Simulation summary

ZnGaInO4 (space group P2/m), defect pair of antisite Zn on the Ga sublattice and a Hf substitutional on In, Ga and Zn ordered in rows, charge 0, on the In site with 6 O at 2.17 to 2.23 Å, atom: Hf with 7 O at 2.07 to 2.35 Å, part of the defect
functional: HSE06 ΔSCF on r2SCAN geometries
remark: such values missed their lab check, which had only other elements; the frozen core may make Hf's shifts 10 to 20% too large
Hf 4f core-level shift with respect to Hf_Ga in the +1 charge state: -0.12 eV